Calculated properties

Mo1 V1 in Pm-3m by DFT-PBEsol (remark: without LO-TO splitting) → highest-frequency Γ mode without LO–TO splitting 299 cm⁻¹
O4 Sc2 Sr1 in Ama2, (010) biaxial strain, ε = +1% by DFT (r2SCAN) (remark: without LO-TO splitting) → highest-frequency Γ mode without LO–TO splitting 730 cm⁻¹
LaZnSi in P-6m2, +1% biaxial strain in the (0001) plane by DFT-PBEsol (remark: without LO-TO splitting) → highest-frequency Γ mode without LO–TO splitting 312 cm⁻¹
As1 Cl6 Mg1 Tl1 in P312 by DFT (LDA) (remark: without LO-TO splitting) → highest-frequency Γ mode without LO–TO splitting 323 cm⁻¹
Br1 H2 I1 Sr2 in P4mm by DFT-PBEsol (remark: without LO-TO splitting) → highest-frequency Γ mode without LO–TO splitting 898 cm⁻¹
Sn2Si3C3 in Pm, -0.5% biaxial strain in the (100) plane by PET-MAD-S 1.6 (machine-learned potential) (remark: without LO-TO splitting) → highest-frequency Γ mode without LO–TO splitting 1073 cm⁻¹
Al2 Nb1 Ru3 in Cmmm by hybrid DFT (HSE06) (remark: without LO-TO splitting) → highest-frequency Γ mode without LO–TO splitting 355 cm⁻¹
Cs1 O8 Rb1 Sr1 Te2 in R3m by r2SCAN+D3(BJ) (remark: without LO-TO splitting) → highest-frequency Γ mode without LO–TO splitting 850 cm⁻¹
Al1 Cu2 La1 in P63/mmc by hybrid DFT (HSE06) (remark: without LO-TO splitting) → highest-frequency Γ mode without LO–TO splitting 301 cm⁻¹
Ba1 Ca2 O6 Se1 in R-3, (0001) biaxial strain, ε = +1% by DFT (r2SCAN) (remark: without LO-TO splitting) → highest-frequency Γ mode without LO–TO splitting 676 cm⁻¹
beta-WB in Cmcm, +1.2% uniaxial strain along [010] by PET-OMat-S (machine-learned potential) (remark: without LO-TO splitting) → highest-frequency Γ mode without LO–TO splitting 635 cm⁻¹
Hf2 Se6 Sn1 in P-3m1, (0001) biaxial strain, ε = +0.5% by r2SCAN+D3(BJ) (remark: without LO-TO splitting) → highest-frequency Γ mode without LO–TO splitting 263 cm⁻¹
Al2 P1 Sb1 in R-3m by PET-OMAD-S (machine-learned potential) (remark: without LO-TO splitting) → highest-frequency Γ mode without LO–TO splitting 310 cm⁻¹
AlB4Sb5 in R3m by PET-OMat-S (machine-learned potential) (remark: without LO-TO splitting) → highest-frequency Γ mode without LO–TO splitting 588 cm⁻¹
Ga3 In1 Se1 Te3 in P3m1, +1.5% (0001) biaxial strain, out-of-plane dimension fixed by PET-OMat-S+D3(BJ) (machine-learned potential) (remark: without LO-TO splitting) → highest-frequency Γ mode without LO–TO splitting 273 cm⁻¹
Br2 Cl1 H1 Rb4 in P2/m, under uniaxial strain of -3% in the [001] direction, other dimensions fixed by CHGNet 0.3.0+D3(BJ) (machine-learned potential) (remark: without LO-TO splitting) → highest-frequency Γ mode without LO–TO splitting 496 cm⁻¹
Ba3 Lu4 O9 in R32, +2% (0001) biaxial strain, out-of-plane dimension fixed by DFT-PBEsol (remark: without LO-TO splitting) → highest-frequency Γ mode without LO–TO splitting 643 cm⁻¹
As1 Bi2 Y3 in P-3m1 by DFT (r2SCAN) (remark: without LO-TO splitting) → highest-frequency Γ mode without LO–TO splitting 186 cm⁻¹
Cs1 O2 Tl1 in R-3m, -2.25% (0001) biaxial strain, out-of-plane dimension fixed by r2SCAN+D3(BJ)-ATM (remark: without LO-TO splitting) → highest-frequency Γ mode without LO–TO splitting 441 cm⁻¹
F8 In1 Li5 in I-4m2 by DFT-PBEsol (remark: without LO-TO splitting) → highest-frequency Γ mode without LO–TO splitting 545 cm⁻¹
Pt3 S5 Te1 in Cm, +3% [010] uniaxial strain by r2SCAN+D3(BJ) (remark: without LO-TO splitting) → highest-frequency Γ mode without LO–TO splitting 358 cm⁻¹
As1 Nb1 O5 in P4/n by DFT (r2SCAN) (remark: without LO-TO splitting) → highest-frequency Γ mode without LO–TO splitting 980 cm⁻¹
Ni1 Sb1 Sc2 in Amm2, at the lattice parameters of Sc2NiAs by PET-OMat-S (machine-learned potential) (remark: without LO-TO splitting) → highest-frequency Γ mode without LO–TO splitting 299 cm⁻¹
As2 In5 P3 in R3m by DFT-PBEsol (remark: without LO-TO splitting) → highest-frequency Γ mode without LO–TO splitting 321 cm⁻¹